When an O atom (bonded to 2 In and 2 Zn at 2.04 to 2.22 Å) in low-density amorphous structure of InGaZnO4 at 5.53 grams per cubic centimetre (quenched, defect-free, sample ID 2) is calculated with r²SCAN (remark: such values missed their lab check; a learned potential made the glass; the sign means little, as η is near 1), the oxygen-17 quadrupolar coupling C_Q is 2.84 MHz and the electric field gradient asymmetry parameter is 0.98.